Simulation summary

We ran CCSD(T) with measured sublimation enthalpies on the reaction 1/3 [CuI]3(g) + 1/8 Si2H6(g) → Cu(s) + 1/4 SiI4(g) + 3/8 H2(g) and found that its enthalpy of reaction at 298 K is -0.17 eV.